Calculated properties

Crystal	Symmetry	Functional	Remark	Absorption onset (α = 1 μm⁻¹) [eV]
rhombohedral Na4BeAs2	R-3m	an independent-particle absorption spectrum (r²SCAN, shifted to HSE06's gap)	by direct transitions alone, 0.83 eV above the indirect gap	2.10